amorphous gallium zinc oxide with an atomic Ga:Zn ratio of 2:1, Zn atom (bonded to 4 O; 3.03 Å from the defect) at an O vacancy (charge +2; the missing O was bonded to 2 Ga and 2 Zn; nearest metals Ga at 1.8 Å, Zn at 2.3 Å, Zn at 2.6 Å, Ga at 2.6 Å and Zn at 3.0 Å) by LAK on r²SCAN geometries (remark: such values missed their lab check; a learned potential made the glass; includes a lasting rearrangement of the glass) => quadrupole coupling C_Q of ⁶⁷Zn -20.8 MHz